Crystal; Symmetry; Method; Density ρ [g/cm^3]; E_compound − E_competing phases [meV per atom]; Fermi-level density of states [per eV per atom]
Tm2In3; P4/m; DFT (r2SCAN); 9.09; 26; 0.55